Formula, Symmetry, Method, Result
NaAg2IrCl8, P2/m, r²SCAN+rVV10, mean atoms-in-molecules (AIM) basin volume for Na 8.8 Å3; mean atoms-in-molecules (AIM) basin volume for Ag 17.8 Å3; mean atoms-in-molecules (AIM) basin volume for Ir 14.1 Å3; mean atoms-in-molecules (AIM) basin volume for Cl 27.0 Å3
La3Pd4Ga2, C2/m, r2SCAN, mean atoms-in-molecules (AIM) basin volume for La 23.1 Å3; mean atoms-in-molecules (AIM) basin volume for Pd 22.8 Å3; mean atoms-in-molecules (AIM) basin volume for Ga 19.7 Å3
ScTiGe, P4/nmm, r2SCAN, mean atoms-in-molecules (AIM) basin volume for Sc 12.2 Å3; mean atoms-in-molecules (AIM) basin volume for Ti 14.2 Å3; mean atoms-in-molecules (AIM) basin volume for Ge 29.4 Å3
SrPbGeS4, P21/m, r²SCAN+rVV10, mean atoms-in-molecules (AIM) basin volume for Sr 18.8 Å3; mean atoms-in-molecules (AIM) basin volume for Pb 24.3 Å3; mean atoms-in-molecules (AIM) basin volume for Ge 12.1 Å3; mean atoms-in-molecules (AIM) basin volume for S 29.3 Å3
C14H15NO4, C2/c, r²SCAN+rVV10, mean atoms-in-molecules (AIM) basin volume for C 10.1 Å3; mean atoms-in-molecules (AIM) basin volume for H 5.0 Å3; mean atoms-in-molecules (AIM) basin volume for O 17.1 Å3; mean atoms-in-molecules (AIM) basin volume for N 16.1 Å3
BaNdCuO2(BO3), P4bm, r²SCAN+U, mean atoms-in-molecules (AIM) basin volume for Ba 22.2 Å3; mean atoms-in-molecules (AIM) basin volume for Nd 15.6 Å3; mean atoms-in-molecules (AIM) basin volume for Cu 9.8 Å3; mean atoms-in-molecules (AIM) basin volume for B 1.4 Å3; mean atoms-in-molecules (AIM) basin volume for O 13.1 Å3
LiBiMgO4, Imma, r2SCAN, mean atoms-in-molecules (AIM) basin volume for Li 3.5 Å3; mean atoms-in-molecules (AIM) basin volume for Bi 12.7 Å3; mean atoms-in-molecules (AIM) basin volume for Mg 4.7 Å3; mean atoms-in-molecules (AIM) basin volume for O 16.2 Å3
Cs3Cd2PuBr9, P-3m1, r²SCAN+U, mean atoms-in-molecules (AIM) basin volume for Cs 42.2 Å3; mean atoms-in-molecules (AIM) basin volume for Cd 18.2 Å3; mean atoms-in-molecules (AIM) basin volume for Pu 22.6 Å3; mean atoms-in-molecules (AIM) basin volume for Br 40.5 Å3
Tl2GeBr4, C2/m, r²SCAN+rVV10, mean atoms-in-molecules (AIM) basin volume for Tl 30.4 Å3; mean atoms-in-molecules (AIM) basin volume for Ge 17.5 Å3; mean atoms-in-molecules (AIM) basin volume for Br 34.4 Å3
MnGeO, Imm2, r2SCAN, mean atoms-in-molecules (AIM) basin volume for Mn 10.6 Å3; mean atoms-in-molecules (AIM) basin volume for Ge 19.6 Å3; mean atoms-in-molecules (AIM) basin volume for O 12.5 Å3
Ba6P2I3Br, C2/m, r²SCAN+rVV10, mean atoms-in-molecules (AIM) basin volume for Ba 30.5 Å3; mean atoms-in-molecules (AIM) basin volume for P 43.8 Å3; mean atoms-in-molecules (AIM) basin volume for I 52.1 Å3; mean atoms-in-molecules (AIM) basin volume for Br 39.9 Å3
PtC8H12S4, P-1, r²SCAN+rVV10, mean atoms-in-molecules (AIM) basin volume for Pt 22.5 Å3; mean atoms-in-molecules (AIM) basin volume for C 10.0 Å3; mean atoms-in-molecules (AIM) basin volume for H 6.3 Å3; mean atoms-in-molecules (AIM) basin volume for S 25.1 Å3
BaZnMn2F8, P2/m, r²SCAN+U, mean atoms-in-molecules (AIM) basin volume for Ba 23.7 Å3; mean atoms-in-molecules (AIM) basin volume for Zn 8.9 Å3; mean atoms-in-molecules (AIM) basin volume for Mn 11.0 Å3; mean atoms-in-molecules (AIM) basin volume for F 14.9 Å3
Fe5Rh, C2/m, r2SCAN, mean atoms-in-molecules (AIM) basin volume for Fe 11.5 Å3; mean atoms-in-molecules (AIM) basin volume for Rh 16.2 Å3
Na4ScNp3S8, R-3m, r2SCAN, mean atoms-in-molecules (AIM) basin volume for Na 9.5 Å3; mean atoms-in-molecules (AIM) basin volume for Sc 10.8 Å3; mean atoms-in-molecules (AIM) basin volume for Np 20.7 Å3; mean atoms-in-molecules (AIM) basin volume for S 32.3 Å3
BiAuS2, P1, r²SCAN+rVV10, mean atoms-in-molecules (AIM) basin volume for Bi 23.4 Å3; mean atoms-in-molecules (AIM) basin volume for Au 24.9 Å3; mean atoms-in-molecules (AIM) basin volume for S 25.3 Å3